Calculated properties

WMo (Cmmm), -3.6% biaxial strain in the (001) plane, other dimensions held by EAM (force field) -> lowest optical-branch frequency at the BZ center (negative for an imaginary mode) 152.7 cm⁻¹
Cd4Hg4S7Se (Pm), -0.5% biaxial strain in the (001) plane by SevenNet-0 (machine-learned potential) -> mean atomic volume 27.0 Å^3/atom
trigonal ordered In0.5Sc0.5N (P3m1, no. 156) by r²SCAN -> C13 114.9 GPa, C33 130.2 GPa, C44 62.65 GPa
ordered AlSe0.75S0.25, two-dimensional (2D) nanosheet by HSE06@PBE -> calculated band-gap energy 2.70 eV
orthorhombic ordered Ta1.5Nb1.5Ga (Pmm2, no. 25), -3% uniaxial strain along [100] by AM05 -> calculated band-gap energy 0.00 eV
orthorhombic MnCoPtNi (Pmmm, no. 47), +1.5% biaxial strain in the (001) plane by GGA-PBEsol (remark: doubtful) -> strain along the (001) plane normal -1.094 %
simple cubic antimony by WC (remark: doubtful) -> average DOS within approximately ±0.2 eV of the Fermi level 0.480 states/eV per atom
monoclinic TiTaSi2 (Pm, no. 6) by GGA-PBEsol -> average DOS within approximately ±0.4 eV of the Fermi level 0.535 states/eV per atom
tetragonal Sr2TiRuO6 (P4/mmm, no. 123), +1.5% biaxial strain in the (001) plane by PET-OMat-S (machine-learned potential) -> energy relative to the unstrained structure 5.308 meV per atom, average in-plane stress (tensile positive) 4.446 GPa
orthorhombic NbVSiGe (Pmmm, no. 47) by PET-MAD-S 1.6 (machine-learned potential) -> lowest optical-branch frequency at the BZ center (negative for an imaginary mode) -89.79 cm⁻¹
monoclinic Sc3InGaN5 (Cm, no. 8) by revPBE (remark: doubtful: it includes the strain energy of another functional's geometry) -> ΔEf -0.88 eV/atom
trigonal iridium diselenide (IrSe2) (P-3m1, no. 164), -1.2% biaxial strain in the (0001) plane by PBE+D3(BJ) (remark: without LO-TO splitting) -> highest optical phonon frequency at Γ 223 cm⁻¹
beta-H2NiO2, -0.75% biaxial strain in the (0001) plane by vdW-DF-C09 -> lowest optical-branch frequency at the BZ center (negative for an imaginary mode) 332.7 cm⁻¹
rhombohedral PbZnS2 (R-3m, no. 166) by DFT-LDA -> mean atomic volume 20.0 Å^3/atom
HfZrSiPd (Pm), on the lattice of HfZrSiGe by r²SCAN -> mean nearest-neighbor separation 2.609 Å, average Pd-site bond length (9 nearest neighbors) 2.788 Å
α-quartz silica by GGA-PBEsol -> static dielectric constant 4.6; vs lab value: static permittivity = 4.5 (quartz, approximate)